{"compound": "monoclinic Li3YBr6", "space_group": "No. 12", "method": "r²SCAN+rVV10", "energy of formation [eV/atom]": -1.9}
{"compound": "CuAl", "space_group": "P213", "method": "r2SCAN", "energy of formation [eV/atom]": -0.2, "experiment": "CuAl (η2, C2/m): formation enthalpy -39.9 kJ/mol"}
{"compound": "orthorhombic K4PdP2Br2", "space_group": "No. 63", "method": "r²SCAN+rVV10", "energy of formation [eV/atom]": -1.2}
{"compound": "monoclinic K6LaSb3", "space_group": "No. 12", "method": "r2SCAN", "energy of formation [eV/atom]": -0.7}
{"compound": "monoclinic Mn4O(CN2)3", "space_group": "No. 5", "method": "r2SCAN", "energy of formation [eV/atom]": -0.5}
{"compound": "hexagonal TaSe2", "space_group": "No. 182", "method": "PBE", "energy of formation [eV/atom]": -0.6}
{"compound": "Zr3Al3C5", "space_group": "R3m", "method": "r2SCAN", "energy of formation [eV/atom]": -0.6}
{"compound": "TiCu2", "space_group": "Cmcm", "method": "r2SCAN", "energy of formation [eV/atom]": -0.1}
{"compound": "trigonal Tl2SrO2", "space_group": "No. 164", "method": "r2SCAN", "energy of formation [eV/atom]": -1.6}
{"compound": "trigonal Na7Gd3O6(O2)2", "space_group": "No. 164", "method": "r2SCAN", "energy of formation [eV/atom]": -2.2}
{"compound": "orthorhombic VMn2H6", "space_group": "No. 71", "method": "r2SCAN", "energy of formation [eV/atom]": -0.1}
{"compound": "monoclinic CaFeO(AsO4)", "space_group": "No. 15", "method": "r²SCAN+rVV10", "energy of formation [eV/atom]": -2.1}